crystal & system & theory & remark & result \\
\hline
reaction Ta((CH3)3CN)(N(CH3)2)2* → Ta(N(CH3)2)2* + (CH3)3CN* on Al-terminated Al3Ta(110) & - & optB88-vdW//rev-vdW-DF2 & this method puts whole depositions too far uphill & reaction energy E$_{rxn}$, non-interacting separate adsorbates 0.36 eV \\
the reaction SiHN(CH3)2* → N(CH3)2* + SiH* on Si-terminated hexagonal MoSi2(10-11) & - & RPBE//rev-vdW-DF2 & not checked against measurements & reaction energy E$_{rxn}$, non-interacting separate adsorbates -0.17 eV \\
surface reaction SiF$_3$_ads → SiF$_2$_ads + F_ads on single-crystal Ru(0001) & - & optB88-vdW//rev-vdW-DF2 & not checked against measurements & reaction energy E$_{rxn}$, non-interacting separate adsorbates 0.75 eV \\
SiBr$_3$N(CH$_3$)$_2$* → SiBr$_2$N(CH$_3$)$_2$* + Br* on C49 TiSi$_2$(021) (Si-terminated, a < c < b setting) & - & r2SCAN+rVV10//rev-vdW-DF2 & not checked against measurements & reaction energy E$_{rxn}$, non-interacting separate adsorbates -1.28 eV \\
amorphous TiO2 with 4.1 OH per nm² & reaction HfCp2Cl2 → Hf(C5H5)2Cl* + Cl* (HfCp2Cl2 = dichlorobis(cyclopentadienyl)hafnium), 1.46 nm² cell & rev-vdW-DF2//r2SCAN+rVV10 & not checked against measurements; one patch of a glass that a learned potential made & ΔE$_r$ for forming the adsorbed products from the non-interacting reactants, with the surface annealed -1.20 eV \\
the reaction AlH(CH3)F* → Al(CH3)F* + H* on Al/Ir-terminated IrAl(110) & - & optB88-vdW//rev-vdW-DF2 & this method puts whole depositions too far uphill; a bond is so stretched that an adsorbate may be little more than its pieces & reaction energy E$_{rxn}$, non-interacting separate adsorbates 0.05 eV \\
the reaction RuH2* → RuH* + H* on Ru/Si-terminated CsCl-type RuSi(110) & - & optB88-vdW//rev-vdW-DF2 & this method puts whole depositions too far uphill & reaction energy E$_{rxn}$, non-interacting separate adsorbates 0.39 eV \\
step TaBr$_5$* + H* → TaBr$_4$* + HBr* on TaSi$_2$(10$\bar{1}$2) with Si termination & - & r2SCAN+rVV10//rev-vdW-DF2 & this method puts whole depositions too far uphill & reaction energy E$_{rxn}$, non-interacting separate adsorbates 0.82 eV \\
methylated amorphous SiO$_2$ with 2.8 Si-CH$_3$/nm² and 1.4 OH/nm² (model of SiOCH) & reaction Ru(dmbd)(CO)3 → Ru(dmbd)(CO)2* + CO (Ru(dmbd)(CO)3 = tricarbonyl(2,3-dimethylbutadiene)ruthenium) at a full inhibitor layer of (dimethylamino)trimethylsilane (bound by SiMe3(NMe2) + H* → SiC3H9* + C2H7N; 0.7 per nm²), 1.45 nm² periodic slab model & rev-vdW-DF2//r2SCAN+rVV10 & not checked against measurements; a product has no bond to the surface, and might desorb; one patch of a glass that a learned potential made; the slab may have a lower form & ΔE, separated reactants → adsorbed products 1.17 eV; ΔE, separated reactants → separated products 1.32 eV \\
reaction Mo(CH2CHCH2)Cp(CO)2* + O* → Mo(CH2CHCH2)Cp(CO)* + CO2* on Mo(321) & - & r2SCAN+rVV10//rev-vdW-DF2 & this method puts whole depositions too far uphill & reaction energy E$_{rxn}$, non-interacting separate adsorbates 0.38 eV \\
the reaction (Cp)* → CHCHCHCHCH* on Ir(111) & - & RPBE//rev-vdW-DF2 & not checked against measurements & reaction energy E$_{rxn}$, non-interacting separate adsorbates 0.19 eV \\
a-SiCN:H with 39 at.% H (modeled as Si$_{36}$N$_{22}$C$_{28}$H$_{54}$) & reaction Si-H + HBr → Si-Br + H2 of one molecule with one Si-H bond, at one 1.5 Å Si–H bond selected for a low transition-state energy, attacked Si coordinated by 1 H, 1 N and 2 C, leaving H by 1 Si & r2SCAN on r2SCAN+rVV10 geometries & the same calculation in r2SCAN+rVV10 missed its lab check on reaction energies; the glass is a bond-switching model & reaction energy (relative to the gas-phase molecule and pristine glass, by-product in the gas phase, negative if exothermic) -0.85 eV \\
RhCl(CO)* → RhCl* + CO* reaction on silicon-terminated MnP-type RhSi(011) (axes b < a < c) & - & RPBE//rev-vdW-DF2 & this method puts whole depositions too far uphill & reaction energy E$_{rxn}$, non-interacting separate adsorbates 0.66 eV \\
Ge(100)-(2×1):H with one H on each dimer atom & etch step (*Ge)2(*GeH)GeH + N2O(g) → (*Ge)(*GeH)GeH-O-*Ge + N2(g) (N2O inserting O into the Ge-Ge back bond), in-plane supercell area: 1.28 nm2 & rev-vdW-DF2//r2SCAN+rVV10 & not checked against measurements; other bonds change too & E$_{rxn}$, isolated reactants to isolated products -2.25 eV; final-state energy before desorption, relative to the separated reactants -2.35 eV; energy change on desorption of the gaseous product 0.10 eV \\
fluorosilicate glass (SiOF) with 7% F (modelled as Si36F8O68) & reaction Si-O + HF → Si-F + H-O of one molecule with one Si-O bond, mean over 3 typical bonds & r2SCAN on r2SCAN+rVV10 geometries & the same calculation in r2SCAN+rVV10 missed its lab check on reaction energies; the glass is a bond-switching model & product-state energy with the free molecule plus empty glass as the zero of energy (negative = more stable) 0.04 eV \\
bond scission in Mo(NH$_3$)(OH)* to give Mo(NH$_3$)* and OH* on a β-Mo$_2$N(001) slab terminated by Mo and N atoms & - & optB88-vdW//rev-vdW-DF2 & this method puts whole depositions too far uphill & reaction energy E$_{rxn}$, non-interacting separate adsorbates 0.53 eV \\
dissociation of adsorbed SiH$_3$Cl into adsorbed SiH$_2$Cl and an adsorbed H atom on Si-terminated IrSi(011) (axes b < a < c) & - & RPBE//rev-vdW-DF2 & not checked against measurements & reaction energy E$_{rxn}$, non-interacting separate adsorbates -1.40 eV \\
the reaction RuO3(OH)* → RuO3* + OH* on Al-terminated RuAl(100) & - & r2SCAN+rVV10//rev-vdW-DF2 & this method puts whole depositions too far uphill & reaction energy E$_{rxn}$, non-interacting separate adsorbates 0.33 eV \\
decomposition step of surface-bound cyclic C(CH$_3$)N(CH$_3$)SiHN(CH$_3$) to cyclic C(CH$_3$)N(CH$_3$)SiN(CH$_3$) plus adsorbed H on Co(0001) & - & r2SCAN+rVV10//rev-vdW-DF2 & not checked against measurements & reaction energy E$_{rxn}$, non-interacting separate adsorbates -0.28 eV \\
Al(C$_2$H$_5$)$_2$* dissociation into Al(C$_2$H$_5$)* and C$_2$H$_5$* on the Al/Rh-terminated RhAl(110) surface & - & RPBE//rev-vdW-DF2 & this method puts whole depositions too far uphill & reaction energy E$_{rxn}$, non-interacting separate adsorbates -0.33 eV \\
fluorinated bixbyite Y2O3(111), with 3.1 bridging F per nm² & etch step HF(g) → F (on 3 Y) + H (on 1 O) (HF splitting its H-F bond, starting over Y and O), 1.94 nm² cell & HSE06-D3(BJ)//r2SCAN+rVV10 & not checked against measurements & ΔE (separated reactants → product) -2.31 eV \\
the reaction Al(CH3)2* + TiBr4* → Al(CH3)2Br* + TiBr3* on Al-terminated Al3Ti(110) & - & r2SCAN+rVV10//rev-vdW-DF2 & this method puts whole depositions too far uphill; may include the slab's own magnetism; the program warned about an electronic state; an adsorbate has partly split & reaction energy E$_{rxn}$, non-interacting separate adsorbates 0.22 eV \\
loss of one H atom from adsorbed C$_2$H$_6$ to the Al/Ni-terminated NiAl(110) surface, leaving C$_2$H$_5$* and H* & - & r2SCAN+rVV10//rev-vdW-DF2 & not checked against measurements & reaction energy E$_{rxn}$, non-interacting separate adsorbates 0.62 eV \\
H-terminated Si(100)-(2×1) (one H per dimer atom) & etch step (*Si)2SiH2 → the surface without it + SiH2(g) (SiH2 leaving; once the site has reacted with 1 H2), lateral cell size: 1.18 nm² & RPBE//r2SCAN+rVV10 & r2SCAN+rVV10 missed its lab check on desorption & ΔE$_r$ (final state: separated products) 3.87 eV \\
clean Si(001)-2×1, strained by −3.0% in its plane, with its top layer of Bi & reaction 2 Bi (top layer) → Bi2(g) + a dimer vacancy (desorption of a group V dimer) at the two atoms of one dimer (bare Bi and bare Bi), 2.22 nm² cell & r2SCAN+rVV10 & not checked against measurements; for the first to leave a perfect terrace & energy of reaction to the separated products 2.36 eV \\
the reaction SiH3N(C(CH3)(NCH(CH3)2))(CH(CH3)2)* → iPr-amd* + SiH3* on Co/Si-terminated CoSi(100) & iPr-amd: N,N'-diisopropylacetamidinate & RPBE//rev-vdW-DF2 & not checked against measurements & reaction energy E$_{rxn}$, non-interacting separate adsorbates -0.77 eV \\
the reaction C2H5* → CH3* + CH2* on Al-terminated θ-CuAl2(001) & - & optB88-vdW//rev-vdW-DF2 & not checked against measurements & reaction energy E$_{rxn}$, non-interacting separate adsorbates -0.46 eV \\
*SiHOCH(CH$_2$N(CH$_3$)$_2$)(CH$_3$) → *SiOCH(CH$_2$N(CH$_3$)$_2$)(CH$_3$) + *H over Cu(111) & - & r2SCAN+rVV10//rev-vdW-DF2 & not checked against measurements & reaction energy E$_{rxn}$, non-interacting separate adsorbates 0.05 eV \\
4H-SiC(0001) surface with one OH group bonded to each topmost Si & reaction O-H* + MoOCl4 → O-MoCl4(OH)*, 0.98 nm² periodic slab model & rev-vdW-DF2//r2SCAN+rVV10 & not checked against measurements; on the hexagonally stacked one of this polytype's two terraces & ΔE, separated reactants → adsorbed products 0.74 eV \\
reaction NbF$_5$* + SiH$_3$* → NbF$_4$* + SiH$_3$F* on the Si-terminated NbSi$_2$(10$\bar{1}$2) surface & - & RPBE//rev-vdW-DF2 & this method puts whole depositions too far uphill & reaction energy E$_{rxn}$, non-interacting separate adsorbates -1.10 eV \\
splitting of chemisorbed HN(CH$_3$)$_2$ into adsorbed N(CH$_3$)$_2$ and a hydrogen adatom on Si-terminated Mo$_3$Si(110) & - & r2SCAN+rVV10//rev-vdW-DF2 & not checked against measurements & reaction energy E$_{rxn}$, non-interacting separate adsorbates 0.25 eV \\
pristine TiN(100) & reaction RuCp2 → C10H9Ru* + H* (by C-H scission, on the surface's metal atoms; RuCp2 = bis(cyclopentadienyl)ruthenium) at a full inhibitor layer of pyridine (bound by pyridine → C5H4N* + ½ H2; 4.5 per nm²), less one molecule per cell,, 1.78 nm² periodic slab model & rev-vdW-DF2//r2SCAN+rVV10 & not checked against measurements; other bonds change too; the inhibitors move aside, over an unknown barrier & ΔE, separated reactants → adsorbed products 1.58 eV \\